First-principles data

crystal & system & functional & remark & core-level Zn 2p binding-energy shift (relative to its element's mean in the defect-free film) [eV] \\
\hline
amorphous InGaZnO4 & Zn atom (neighbours O at 1.95, 1.96 and 2.01 Å; H at 1.64 Å; nearest metal Ga at 2.83 Å; 1.64 Å from the defect) at interstitial H (charge -1; as H on metal; nearest metals Zn at 1.7 Å, Ga at 1.7 Å, Ga at 3.1 Å, In at 3.4 Å and In at 3.4 Å) & LAK ΔSCF on r2SCAN geometries & not checked against measurements; a learned potential made the glass; usually not the lowest form at this charge; includes a lasting rearrangement of the glass; without the cell's charged background, about 0.2 eV higher per unit of positive charge & 0.13 \\